{"formula": "tetragonal La₂P₃Rh₄Zn", "sg": "P4̄m2", "xc": "r²SCAN", "volume-specific absorption cross-section σ_abs/V of a small sphere in H₂O (400–700 nm) [μm²/μm³]": 15, "volume-specific absorption cross-section σ_abs/V of a small sphere in H₂O (700–1350 nm) [μm²/μm³]": 5.7}
{"formula": "tetragonal RhZn₄Zr₅", "sg": "P4/mmm", "xc": "r²SCAN", "volume-specific absorption cross-section σ_abs/V of a small sphere in H₂O (400–700 nm) [μm²/μm³]": 15, "volume-specific absorption cross-section σ_abs/V of a small sphere in H₂O (700–1350 nm) [μm²/μm³]": 4.6}
{"formula": "cubic CrRhRuSi", "sg": "F4̄3m", "xc": "r²SCAN", "volume-specific absorption cross-section σ_abs/V of a small sphere in H₂O (400–700 nm) [μm²/μm³]": 9.4, "volume-specific absorption cross-section σ_abs/V of a small sphere in H₂O (700–1350 nm) [μm²/μm³]": 2.6}
{"formula": "Ti4InC2Se", "sg": "P-6m2", "xc": "r²SCAN", "volume-specific absorption cross-section σ_abs/V of a small sphere in H₂O (400–700 nm) [μm²/μm³]": 15, "volume-specific absorption cross-section σ_abs/V of a small sphere in H₂O (700–1350 nm) [μm²/μm³]": 5.6}
{"formula": "monoclinic Au₂Ba₂Ge", "sg": "C2/m", "xc": "r²SCAN", "volume-specific absorption cross-section σ_abs/V of a small sphere in H₂O (400–700 nm) [μm²/μm³]": 28, "volume-specific absorption cross-section σ_abs/V of a small sphere in H₂O (700–1350 nm) [μm²/μm³]": 6.4}
{"formula": "tetragonal Cr₄ScZr", "sg": "I4̄m2", "xc": "r²SCAN", "volume-specific absorption cross-section σ_abs/V of a small sphere in H₂O (400–700 nm) [μm²/μm³]": 13, "volume-specific absorption cross-section σ_abs/V of a small sphere in H₂O (700–1350 nm) [μm²/μm³]": 5.4}
{"formula": "tetragonal Nb₄O₆Sr", "sg": "P4/mmm", "xc": "r²SCAN", "volume-specific absorption cross-section σ_abs/V of a small sphere in H₂O (400–700 nm) [μm²/μm³]": 22, "volume-specific absorption cross-section σ_abs/V of a small sphere in H₂O (700–1350 nm) [μm²/μm³]": 8.5}
{"formula": "tetragonal Cs₂Lu₂SSb₂", "sg": "I4/mmm", "xc": "r²SCAN+rVV10", "volume-specific absorption cross-section σ_abs/V of a small sphere in H₂O (400–700 nm) [μm²/μm³]": 11, "volume-specific absorption cross-section σ_abs/V of a small sphere in H₂O (700–1350 nm) [μm²/μm³]": 2.7}
{"formula": "tetragonal RhRu₂Y₅", "sg": "I4/mcm", "xc": "r²SCAN", "volume-specific absorption cross-section σ_abs/V of a small sphere in H₂O (400–700 nm) [μm²/μm³]": 13, "volume-specific absorption cross-section σ_abs/V of a small sphere in H₂O (700–1350 nm) [μm²/μm³]": 4.8}
{"formula": "Ni2TiSn", "sg": "Fm-3m", "xc": "r²SCAN", "volume-specific absorption cross-section σ_abs/V of a small sphere in H₂O (400–700 nm) [μm²/μm³]": 7.9, "volume-specific absorption cross-section σ_abs/V of a small sphere in H₂O (700–1350 nm) [μm²/μm³]": 6.5}
{"formula": "orthorhombic Ag₃Sc", "sg": "Pmmn", "xc": "r²SCAN", "volume-specific absorption cross-section σ_abs/V of a small sphere in H₂O (400–700 nm) [μm²/μm³]": 25, "volume-specific absorption cross-section σ_abs/V of a small sphere in H₂O (700–1350 nm) [μm²/μm³]": 6.3}
{"formula": "trigonal AlNi₆Zr₂", "sg": "P3̄m1", "xc": "r²SCAN", "volume-specific absorption cross-section σ_abs/V of a small sphere in H₂O (400–700 nm) [μm²/μm³]": 14, "volume-specific absorption cross-section σ_abs/V of a small sphere in H₂O (700–1350 nm) [μm²/μm³]": 4.1}
{"formula": "hexagonal BNb₅Si₃", "sg": "P6₃/mcm", "xc": "r²SCAN", "volume-specific absorption cross-section σ_abs/V of a small sphere in H₂O (400–700 nm) [μm²/μm³]": 13, "volume-specific absorption cross-section σ_abs/V of a small sphere in H₂O (700–1350 nm) [μm²/μm³]": 4.8}
{"formula": "Hf4SiTe5", "sg": "C2/m", "xc": "r²SCAN+rVV10", "volume-specific absorption cross-section σ_abs/V of a small sphere in H₂O (400–700 nm) [μm²/μm³]": 16, "volume-specific absorption cross-section σ_abs/V of a small sphere in H₂O (700–1350 nm) [μm²/μm³]": 5.1}
{"formula": "Sr2Pd4In5", "sg": "Fmmm", "xc": "r²SCAN", "volume-specific absorption cross-section σ_abs/V of a small sphere in H₂O (400–700 nm) [μm²/μm³]": 29, "volume-specific absorption cross-section σ_abs/V of a small sphere in H₂O (700–1350 nm) [μm²/μm³]": 6.1}
{"formula": "monoclinic BCHf₄S₂", "sg": "P2/m", "xc": "r²SCAN", "volume-specific absorption cross-section σ_abs/V of a small sphere in H₂O (400–700 nm) [μm²/μm³]": 17, "volume-specific absorption cross-section σ_abs/V of a small sphere in H₂O (700–1350 nm) [μm²/μm³]": 7.7}